Calculated properties

Formula	Space group	System	Theory	Remark	Result
InPTeZn	#31	-	r²SCANh	-	net magnetic moment μ 0.0 μB per atom
MgNiSi2O6	P21/c	-	r²SCAN+U	-	G-modulus 76 GPa; elastic modulus 189 GPa
CoMoN$_{3}$Sr	#9	-	r²SCAN+rVV10	-	formation enthalpy -0.6 eV atom⁻¹
Se$_{3}$Si$_{2}$	#12	-	r²SCAN+rVV10	-	crystal density 3.71 g/cc; energy relative to competing phases 9 meV/atom; atomization energy per atom 3.99 eV atom⁻¹
AlMnTh	#74	(100) face	r2SCAN	-	surface energy σ 1.5 J m-2
MoCoP4	P21	no spin	r²SCAN+rVV10	-	average volume per atom 14 Å^3/atom
AsFe$_{2}$O$_{5}$	#62	-	r²SCAN+U	-	average volume per atom 12 Å^3/atom
Au$_{2}$CmBr$_{5}$	#59	-	r²SCAN+rVV10	-	crystal density 7.31 g/cc; energy relative to competing phases 124 meV/atom; atomization energy per atom 3.36 eV atom⁻¹
Cr$_{6}$Pt	#12	-	r2SCAN	-	maximum magnetic moment on an individual atom 2.96 μ_B; magnetization 0.00 T; magnitude of the spin polarisation of the Fermi-level density of states 0.00 %
ordered Mn$_{2}$Ga$_{0.5}$Al$_{2.5}$	#12	-	r2SCAN	-	net magnetic moment μ 1.1 μB per atom
N$_{3}$NbSnSr	#11	-	r2SCAN	-	formation enthalpy -0.7 eV atom⁻¹
CuO$_{10}$Zn$_{9}$	#1	-	r²SCAN+U+rVV10	the magnetic order is undecided	maximum magnetic moment on an individual atom 0.70 μ_B
O$_{6}$Sr$_{3}$V	#36	-	r2SCAN	-	incompressibility 63 GPa
N$_{2}$TaTi$_{2}$	#36	-	r2SCAN	-	formation enthalpy -1.5 eV atom⁻¹
RuXeF7	P21/c	-	r²SCAN+rVV10	-	formation enthalpy -1.5 eV atom⁻¹
Ga$_{2}$IrO$_{6}$	#149	(2$\bar{1}$$\bar{1}$2) face	r2SCAN	-	surface energy σ 0.9 J m-2
MgPt$_{7}$	#225	(110) face	r2SCAN	-	WF 5.0 eV
O$_{3}$RuTl	#148	-	r2SCAN	-	energy relative to competing phases -6 meV/atom
Fe$_{10}$Ni$_{2}$O$_{21}$Se$_{2}$	#155	-	r²SCAN+U+rVV10	-	average volume per atom 11 Å^3/atom
boron phosphate	#20	-	r2SCAN	-	net magnetic moment μ 0.0 μB per atom
BaSbTe$_{3}$	#14	-	r2SCAN	-	G-modulus 13 GPa; elastic modulus 34 GPa
arsenic trifluoride	#62	-	r²SCAN+rVV10	-	average volume per atom 15 Å^3/atom
BaHfNi$_{2}$O$_{6}$	#25	-	r²SCAN+U	-	crystal density 7.33 g/cc; energy relative to competing phases 63 meV/atom
GeSb$_{2}$Zn	#115	-	r2SCAN	-	crystal density 5.56 g/cc; energy relative to competing phases 38 meV/atom; atomization energy per atom 2.65 eV atom⁻¹; DOS at the Fermi level 0.07 per eV per atom